First-principles data

When Nb<sub>2</sub>CN (space group P4/mmm, #123) (applied [001]–[110] shear of +4.5%) is calculated with r2SCAN+rVV10 (remark: doubtful: the differences between the cells may be largely numerical noise or rounding), the density of states within about 0.2 eV of the Fermi level is 0.433 states/eV per atom.

We ran SCAN on nickel monogermanide (space group F-43m, #216) (remark: doubtful: it includes the strain energy of another functional's geometry) and found that its formation energy is 0.30 eV per atom.

When ordered Si<sub>0.5</sub>Ge<sub>0.5</sub> (space group Imm2, #44) ((001) biaxial strain, ε = -0.5%) is calculated with PET-OMat-S (machine-learned potential), the volume is 23.0 Å³ per atom.

When titanium orthosilicate (space group F-43m, #216) (at the lattice parameters of GeSiO<sub>4</sub>) is calculated with PBEsol (remark: doubtful), the hole mass (harmonic mean over directions) is 1.585 m_e.

We ran PBEsol on Si<sub>2</sub>CGe (space group P3m1, #156) (+1% (0001) biaxial strain, out-of-plane dimension fixed) and found that its mean distance to the nearest neighbour is 2.058 Å, its shortest distance from Ge to its first shell of neighbours is 2.272 Å and its longest distance from Ge to its first shell of neighbours is 2.393 Å.

We ran PBE on ordered Sc<sub>0.75</sub>Al<sub>0.25</sub>N (space group P-6m2, #187) and found that its bulk modulus is 165 GPa.

When sodium monoxide (space group Pn-3m, #224) is calculated with PBE+D3, the calculated smallest direct gap is 0.660 eV.

When Al<sub>9</sub>FeMg<sub>3</sub>As<sub>5</sub> (space group P-62m, #189) is calculated with PBE, the lattice constant a is 6.768 Å and the lattice constant c is 8.147 Å.

We ran PBE on Ag2TaNbO6 (space group R3) (-2% biaxial strain in the (0001) plane) and found that its energy relative to the unstrained cell is 7.577 meV/atom and its mean in-plane stress, positive in tension is -4.764 GPa.

When manganese metagermanate ilmenite is calculated with MS2 (remark: doubtful: it includes the strain energy of another functional's geometry), the formation energy is -1.81 eV per atom.

When CrTi<sub>4</sub>As (space group P4/mcc, #124) is calculated with PBE, the net magnetic moment is 0.00 μB per atom.

When CdLiF<sub>3</sub> (space group Pm-3m, #221) is calculated with PBEsol, the Poisson's ratio (Hill average) is 0.381.